Simulation summary

When NiPtIr2Si4 (Pm) (uniaxial strain ∥ [001]: +1.5%) is calculated with DFT (PBE), the DOS within ~0.2 eV of E_F is 0.259 states/eV per atom, the elastic strain energy is 1.904 meV per atom and the axial stress under uniaxial loading (tensile positive) is 2.843 GPa.

We ran HSE06@PBE on SnCs2Br3I3 (R3m) (+2% (11-20) biaxial strain, out-of-plane dimension fixed) and found that its calculated lowest direct band-gap energy E_dir is 1.486 eV. Measurements on unstrained SnCs2Br3I3 (cubic, Fm-3m) find a band gap of 1.43 eV.

We ran DFT (PBEsol) on PbZr3O4F6 (Fm-3m) (at 12 GPa) and found that its calculated lowest direct band-gap energy E_dir is 3.376 eV.

When AlScN2 (Pna2_1) is calculated with r2SCAN+rVV10, the calculated lowest direct band-gap energy E_dir is 3.403 eV.

When Ge2Si (Pmn21) (-4.5% uniaxial strain along [001], other dimensions held) is calculated with GFN1-xTB (tight binding), the elastic strain energy is 17.04 meV per atom and the axial stress under uniaxial loading (tensile positive) is -5.215 GPa.

When Nb2Ti3CN4 (R3m) (uniaxial strain ∥ [0001]: -1%) is calculated with PET-OMAD-S (machine-learned potential), the volume is 10 A^3/atom.

We ran PET-OMat-S (machine-learned potential) on Ga3InAs4 (P3m1) and found that its bulk elastic modulus is 56 GPa.

When Sn2GeSiO8 (Cmmm) (uniaxial strain ∥ [001]: -1.2%) is calculated with HSE06@PBE, the calculated band-gap energy is 3.4 eV.